First-principles data

Calculations on AuBi2Te (R-3m, no. 166) with r²SCAN+rVV10 yield a shortest Au–Bi distance of 2.90 Å and a shortest Bi–Te distance of 3.24 Å.
With r²SCAN, we obtain for HfPd2Cu (P4/mmm, no. 123) a closest Pd–Pd contact distance of 2.67 Å, a shortest Pd–Cu distance of 2.72 Å and a shortest Hf–Pd distance of 2.78 Å.
Calculations on AuCl (gold monochloride) (P42/ncm, no. 138) with r²SCAN+rVV10 yield a shortest Au–Cl distance of 2.33 Å.
Calculations on C10H7BF2 (P21/c, no. 14) with r²SCAN+rVV10 yield a shortest C–H distance of 1.08 Å, a shortest B–F distance of 1.33 Å and a closest C–C contact distance of 1.37 Å.
Calculations on Mn3Co (Immm) with r²SCAN yield a shortest Mn–Co distance of 2.53 Å and a closest Mn–Mn contact distance of 2.57 Å.
With r²SCAN+rVV10, we obtain for C32H32N2O2 (P-1) a shortest C–H distance of 1.08 Å, a shortest C–N distance of 1.16 Å, a shortest C–O distance of 1.35 Å and a closest C–C contact distance of 1.37 Å.
Calculations on SrAu2In6 (P4/mmm, no. 123) with r²SCAN yield a closest Au–Au contact distance of 2.71 Å, a shortest Au–In distance of 2.86 Å, a closest In–In contact distance of 3.17 Å and a shortest Sr–Au distance of 3.45 Å.
With r²SCAN, we obtain for K2Tl3OsO6 (C2/m, no. 12) a shortest Os–O distance of 1.88 Å, a shortest Tl–O distance of 2.48 Å and a shortest K–O distance of 2.64 Å.
Calculations on Rb3BiSe3 (P213, no. 198) with r²SCAN+rVV10 yield a shortest Bi–Se distance of 2.67 Å and a shortest Rb–Se distance of 3.37 Å.
Calculations on FrNa2Bi (Pmmn, no. 59) with r²SCAN+rVV10 yield a shortest Na–Bi distance of 3.21 Å and a shortest Fr–Na distance of 4.09 Å.
Calculations on AuIBr3 (P1) with r²SCAN+rVV10 yield a shortest Au–Br distance of 2.42 Å and a shortest Au–I distance of 2.59 Å.
Calculations on Tl2VBrCl5 (Imm2) with r²SCAN+U+rVV10 yield a shortest V–Cl distance of 2.30 Å, a shortest V–Br distance of 2.51 Å, a shortest Tl–Br distance of 3.40 Å and a shortest Tl–Cl distance of 3.40 Å.